First-principles data

* SrHgF$_{3}$ (R3c): BLYP (remark: doubtful: it includes the strain energy of another functional's geometry) E$_{form}$ -2.64 eV per atom
* In$_{2}$Ga$_{3}$BN$_{6}$ (P3m1): RPBE theoretical band-gap energy 0.84 eV
* AlB2Sb3 (P3m1): PET-OMAD-S (machine-learned potential) (remark: doubtful: it includes the strain energy of another functional's geometry) E$_{form}$ 0.53 eV per atom
* cubic perovskite cesium cadmium fluoride (Pm-3m), uniaxial strain ∥ [001]: +1.2%: DFT (r2SCAN) CBM effective mass 0.42 m_0